Calculated properties

Calculations on Ge substituting for Ga (next to 8 Ga, 2 La and 2 Sc) in LaScGa6 (space group P4/mmm) (1 in 24) with r2SCAN+rVV10 yield an electronic density of states near the Fermi level (within about 0.4 eV) of 0.406 states/eV per atom.
Calculations on the (110) surface of TaCoCuAl (space group F-43m) (8.4 Å film) with OFR2 (remark: doubtful: it includes the strain energy of another functional's geometry) yield a surface formation energy of 2.26 J/m^2.
Calculations on the (110) surface of Y2TeSe (space group P4mm) (11.6 Å film) with r²SCAN yield a work function Φ of 2.98 eV.
With mBEEF, we obtain for a neutral Mgᵢ center in SnInMg₁₄ (space group P4/mmm, #123) (32-atom cell, chemical potentials of the pure elements) (remark: doubtful: it includes the strain energy of another functional's geometry) a formation energy of 1.86 eV.
With r2SCAN+SOC, we obtain for Bi₃Zr₄ (space group I4̄3d, #220) an electronic density of states near the Fermi level (within about 0.4 eV) of 0.741 states/eV per atom.
Calculations on a neutral Rh vacancy in CaRhCu4 (space group F-43m) (24-atom cell) with r²SCAN yield an average outward displacement of the defect's nearest neighbors of 0.042 angstrom and a greatest distance moved by any host atom of 0.093 angstrom.
With SevenNet-l3i5+D3(BJ) (machine-learned potential), we obtain for MgSi₂O₅ (space group Cmcm, #63) a GH of 81.52 GPa, an aggregate Young's modulus Y (VRH) of 206.0 GPa, a Hill-averaged Poisson ratio of 0.264, a polycrystalline P-wave velocity of 8.533 km s⁻¹, a polycrystalline transverse sound velocity of 4.835 km s⁻¹ and a θD^el of 754.4 K.
Calculations on a neutral H interstitial in Al2AsSb (space group Pmm2) (48-atom cell, from the pure elements) with TM (remark: doubtful: it includes the strain energy of another functional's geometry) yield a formation energy of 0.96 eV.
Calculations on ordered Ge₀.₅Sn₀.₅O₂ (space group I4₁md, #109) with GGA-PBEsol yield a highest Γ-point phonon frequency of the simulation cell of 797.4 cm^-1.
Calculations on the (001) surface of LaRuSn (space group C2/m) (5.0 Å film) with r²SCAN yield an electronic density of states near the Fermi level (within about 0.2 eV) of 0.304 states/eV per atom.
With r²SCAN, we obtain for Sn-site Re in δ-AuSn (space group P63/mmc, #194) (1 out of 16) (remark: doubtful) a net spin magnetic moment per cell of 3.333 μ_B.
Calculations on a (110)-oriented film of Ag₅Zr₃ (~7 Å thick, outermost Ag replaced by Au) with GGA-PBEsol (remark: doubtful: a label or description may not fit the structure that was computed) yield a nearest-neighbor distance between a substituted site and the rest of the film of 2.793 angstrom.
With HSE, we obtain for Sn₆Pt₂SrBa (space group Amm2, #38) a bulk modulus B0 of 70 GPa.
With r2SCAN50, we obtain for a K_La center in Ni₂LaO₄ (space group C2/c, #15) (1 out of 4) a theoretical width of the largest electronic gap close to EF of 4.543 eV, a theoretical energy of the lowest unoccupied state relative to the highest occupied state of 4.543 eV, a net spin magnetic moment per cell of 6 μ_B and a maximum local spin moment of 1.155 μ_B.
With r2SCAN+rVV10, we obtain for a (010) slab of PtMoHf₂Si₂ (space group Pmn2₁, #31) (film 13.4 angstroms in thickness) a work function Φ of 4.80 eV.
Calculations on a (100) slab of SnCoTi (space group Pnma, #62) (film 12.4 angstroms in thickness) with GGA-PBEsol yield an electronic density of states near the Fermi level (within about 0.2 eV) of 0.657 states/eV per atom.